Simulation summary

the gas-phase protolysis W(OH)Cl5 + H2O → W(OH)2Cl4 + HCl by ωB97X-D3(BJ) → distance between the newly bonded W and O atoms in the first product 1.84 Å, Mayer bond index for the W-O bond formed in the first product 1.32, charge on W in the first product from Hirshfeld population analysis 0.69 e, newly formed H–Cl bond distance in product 2 1.28 Å, Mayer bond order (MBO) of the newly formed H–Cl bond in the second product 0.99